[r2SCAN] MoAl₅/GaN(0001̄): specific interface energy γi = -0.71 J/m2
[HSE06] H as an interstitial at the interface of InAs on GaSb(001), 1.33×10¹⁴ per cm²: energy of an interstitial in bulk GaSb relative to the main interface site = 0.02 eV, interstitial site energy at the interface, referenced to the main interface site = 0.00 eV, energy of an interstitial in bulk InAs relative to the main interface site = 0.04 eV
[r2SCAN+rVV10] cubic LuPd(110) on top of monoclinic VS₄(111̄): smallest cross-interface atomic separation = 2.36 Å, interface dipole Δ = -1.09 eV
[r2SCAN+rVV10] R-3c Ti2O3(0001) on R-3m KNdTe2(10-14) (remark: this method failed a lab check: work of separation): separation work = 1.15 J/m2